Simulation summary

When Sc vacancy in ScInO3 (space group R-3) is calculated with r2SCAN with HSE06 band edges (remark: further charges may be stable), the emission linewidth at 300 K for electron capture by the -2 charge state is 0.64 eV.
We ran r2SCAN with HSE06 band edges on a hydrogen interstitial in CaIr2P2 (space group #154) (growth conditions giving the lowest defect formation energy) (remark: further charges may be stable) and found that its E_form (EF at midgap) is 1.27 eV.
When C4H3CuI2N2 (space group #14) is calculated with r2SCAN+rVV10, the electron affinity (EA) of a single layer is 4.14 eV, the layer thickness between outermost atomic planes is 5.33 Å, the layer-to-layer distance in the crystal is 6.97 Å and the minimum interatomic separation between neighbouring layers is 3.08 Å.
When P on N's site in Mg3N2 (space group Ia-3) (site 8a at 0 0 0, in the growth that favours it most) is calculated with r2SCAN with HSE06 band edges, the formation energy in the +2 charge state with the Fermi level at the valence band maximum is 0.77 eV, the formation energy in the +1 charge state with the Fermi level at the valence band maximum is 1.06 eV and the formation energy in the 0 charge state with the Fermi level at the valence band maximum is 1.77 eV.
When O on F's site in Li2B6O9F2 (space group Cc) (site 4a at 0.27 0.36 0.15) is calculated with r2SCAN with HSE06 band edges (remark: further charges may be stable), the (0/-1) acceptor level above the valence band is 2.46 eV and the (0/-1) acceptor level below the conduction band is 5.65 eV.
We ran r2SCAN+rVV10 on the (011) facet of CuHgSCl (space group #51) (Cl termination above HgS2) and found that its γ_surf is 0.37 J/m².
When an aluminum substitutional on tin in Ruddlesden-Popper strontium orthostannate (space group #139) is calculated with r2SCAN with HSE06 band edges (remark: further charges may be stable), the N_unpaired (q = 0) is 1 and the N_unpaired (q = -1) is 0.00.
When the (110) facet of A15 Nb3Si (Si termination above Nb and, on the other side, Nb termination above Nb and Nb) is calculated with DFT (r2SCAN), the mean specific surface energy is 2.18 J/m² and the half the trace of the mean surface stress tensor (tensile positive) is 2.1 N/m.
We ran hybrid DFT (HSE06) on the (010) facet of BaBOF3 (space group #14) (F termination above Ba, from the bulk band edges) and found that its E_vac − E_VBM is 8.86 eV.
We ran r2SCAN+rVV10 on Bi3SbTe6 (space group #166) and found that its electron affinity (EA) of a single layer is 4.31 eV, its layer thickness between outermost atomic planes is 7.57 Å, its monolayer strain on release from the crystal is -0.5 %, its layer-to-layer distance in the crystal is 10.44 Å and its minimum interatomic separation between neighbouring layers is 3.88 Å.
When the (100) surface of SrAl4O7 (space group Pmn21) (ending in Al over 2 O, from the bulk band edges) is calculated with DFT (r2SCAN), the electron affinity (EA) is 2.36 eV.
When the (111) facet of CsCl-type RuGa (a half layer of Ru termination above Ga) is calculated with DFT (r2SCAN), the mean in-plane tensile surface stress is 2.2 N/m.